First-principles data

Q: What does r2SCAN+rVV10 give for Sn₂HgBa₃ [Pmn2₁, #31]?
A: The bulk modulus is 24 GPa.

Task: estimate the r2SCAN+U result for FeVO₄·H₂O [P1̄, #2].
Answer: energy of formation -1.75 eV per atom

Q: What does r2SCAN meta-GGA give for Sr₂Cl₃ [P4₂/mcm, #132] (no spin)?
A: The density is 2.80 g/cm³ and the cohesive energy is 3.98 eV/atom.

Task: estimate the r2SCAN meta-GGA result for Gd2PdP2 [P63/mmc].
Answer: volume 21.1 Å³ per atom

Q: What does r2SCAN+rVV10 give for LiHoP2S6 [P-31c]?
A: The bulk modulus is 25 GPa.

Task: estimate the r2SCAN meta-GGA result for Na₂KBP₂ [I4/mmm, #139].
Answer: energy of formation -0.48 eV per atom

Q: What does HSEsol give for TlRbBr₃ [Fm3̄m, #225]?
A: The calculated band gap is 0.84 eV.

Task: estimate the DFT (PBE) result for Ni₂KS₂ [I4/mmm, #139].
Answer: density 3.96 g/cm³, energy above competing phases 52 meV/atom, cohesive energy 3.91 eV/atom and states at Fermi level 0.95 per eV per atom

Task: estimate the r2SCAN meta-GGA result for CoNaGeO₄ [P2₁/m, #11].
Answer: bulk modulus 103 GPa

Task: estimate the r2SCAN+rVV10 result for Ga₂Si₄O₁₁ [P1, #1].
Answer: energy of formation -2.71 eV per atom

Task: estimate the r2SCAN meta-GGA result for Sr₃BaSiI₄ [C2/m, #12].
Answer: net moment 0.00 μB per atom

Q: What does G0W0 with spin-orbit coupling give for PbF4 [I4/mmm]?
A: The calculated band gap is 4.99 eV.